First-principles data

Ta3Mn3Ir3Al2Tl in Imm2, -0.75% biaxial strain parallel to (001) by HISS -> computed band gap 1.35 eV